With r²SCAN+U, we obtain for a disordered solid solution of Sr1.833Ba0.167Ti6O13 (C2/m) a ΔE_f of -3.3 eV per atom. With DFT-r2SCAN, we obtain for a disordered solid solution of FePd0.25Ni0.75 (P4/mmm) a ΔE_f of -0.1 eV per atom. With DFT-r2SCAN, we obtain for CrSnO4 (Cmmm) a ΔE_f of -1.9 eV per atom. Calculations on holmium nickelate (Pnma) with DFT-r2SCAN yield a ΔE_f of -2.6 eV per atom. With r²SCAN+rVV10, we obtain for InBr2Cl (C2) a ΔE_f of -1.2 eV per atom. With r²SCAN+rVV10, we obtain for a disordered solid solution of PbTe0.886S0.114 (Fm-3m) a ΔE_f of -0.5 eV per atom. Calculations on MgZn2O3 (Cc) with DFT-r2SCAN yield a ΔE_f of -2.0 eV per atom. With r²SCAN+U, we obtain for Zn2NiO4 (Imma) a ΔE_f of -1.3 eV per atom. With DFT-r2SCAN, we obtain for Ba2TiSi2O8 (P4bm) a ΔE_f of -3.3 eV per atom. With r²SCAN+rVV10, we obtain for a disordered solid solution of Sr3Si0.25Ge0.75O (Pnma) a ΔE_f of -1.6 eV per atom. Calculations on Ag2CdSnSe2S2 (Fmm2) with r²SCAN+rVV10 yield a ΔE_f of -0.4 eV per atom. With DFT-r2SCAN, we obtain for a disordered solid solution of LaCuRhSi2 (I4/mmm) a ΔE_f of -0.8 eV per atom. With DFT-r2SCAN, we obtain for black zinc diphosphide a ΔE_f of -0.3 eV per atom. Experiment gives ZnP2 (tetragonal, P41212) a formation enthalpy of -101.7 kJ/mol (298 K). With DFT-r2SCAN, we obtain for a disordered solid solution of V0.5Mo0.5P4 (C2/c) a ΔE_f of -0.4 eV per atom. Calculations on PdTiTe4 (P2/m) with r²SCAN+rVV10 yield a ΔE_f of -0.5 eV per atom. Calculations on a disordered solid solution of Co0.25Sc0.75Pt3 (Pm-3m) with DFT-r2SCAN yield a ΔE_f of -0.9 eV per atom.